- SiO2-on-Si3N4 structure (model no. 2), Si atom (bonded to 3 N at 1.71 to 1.75 Å and 1 Si at 2.33 Å; 0.0 Å from the defect's centre; 5.4 Å into the amorphous Si3N4 from the interface) at a Si dangling bond (backed by three N) (charge -1; 5.4 Å into the amorphous Si3N4 from the interface) in a stack: r2SCAN ΔSCF on HSE06 geometries (remark: atoms' shifts narrowly missed their lab check; one small model of the interface; the defect has rebonded away from its first site; the frozen core made Si's shifts 12% too large in test molecules; not converged with the cell's size) Si 2p binding energy shift relative to the average inside the defect-free amorphous Si3N4 -1.19 eV
- SiO2 on (001) silicon, Si atom (bonded to 1 F at 1.61 Å and 3 Si at 2.33 to 2.43 Å; bonded to the added F; 0.8 Å into the Si from the interface) at a Si dangling bond (backed by three Si) with added F (charge 0; at the interface) in a stack: PBEsol ΔSCF on HSE06 geometries (remark: atoms' shifts narrowly missed their lab check; one small model of the interface; the frozen core made Si's shifts 12% too large in test molecules) Si 2p BE shift vs. the same atom without the defect 0.92 eV, Si 2p binding-energy shift excluding final-state screening, vs. the same atom with no defect 0.80 eV, final-state relaxation contribution to the Si 2p BE shift vs. the same atom with no defect 0.12 eV